Calculated properties

| Crystal | Symmetry | Theory | Result |
|---|---|---|---|
| SiSe2 | P21/c | r²SCAN+rVV10 | elastic constant C44 22.4 GPa; elastic constant C55 6.1 GPa; elastic constant C66 11.5 GPa; elastic constant C15 3.8 GPa; elastic constant C25 -4.6 GPa; elastic constant C35 -9.2 GPa |
| orthorhombic BaCa2Ga | Cmcm, no. 63 | r2SCAN | elastic constant C44 10.0 GPa; elastic constant C55 23.0 GPa; elastic constant C66 16.8 GPa |
| rhombohedral CrVO3 | R-3, no. 148 | r²SCAN+U | elastic constant C15 -8.2 GPa |
| rhombohedral MgPt6Ga8 | R-3, no. 148 | r2SCAN | elastic constant C11 209 GPa; elastic constant C12 107 GPa; elastic constant C13 116 GPa; elastic constant C33 255 GPa; elastic constant C44 48.3 GPa; elastic constant C14 -0.2 GPa |
| AgPd(SO4)2 | C2/m | r2SCAN | elastic constant C46 -2.1 GPa |
| Pt6ZnGa8 | R-3 | r2SCAN | elastic constant C15 -8.5 GPa |
| CaV(AsO4)2 | C2/m | r²SCAN+U | elastic constant C44 65.9 GPa; elastic constant C55 51.5 GPa; elastic constant C66 47.5 GPa; elastic constant C15 -27.3 GPa; elastic constant C25 -15.2 GPa; elastic constant C35 -6.6 GPa |
| orthorhombic WCoNi | Imm2, no. 44 | r2SCAN | elastic constant C44 145 GPa; elastic constant C55 123 GPa; elastic constant C66 199 GPa |
| hexagonal Hf3AlB8 | P6/mmm, no. 191 | r2SCAN | elastic constant C11 610 GPa; elastic constant C12 56.5 GPa; elastic constant C13 88.4 GPa; elastic constant C33 434 GPa; elastic constant C44 92.6 GPa |
| triclinic ZnInGaTe3S | P1, no. 1 | r²SCAN+rVV10 | elastic constant C24 -5.7 GPa; elastic constant C25 0.2 GPa; elastic constant C26 3.3 GPa; elastic constant C34 -4.7 GPa; elastic constant C35 4.6 GPa; elastic constant C36 -0.4 GPa |
| Ca2Ru3B5 | C2 | r2SCAN | elastic constant C46 3.7 GPa |
| tetragonal Mg4In | I4/m, no. 87 | r2SCAN | elastic constant C16 -4.1 GPa |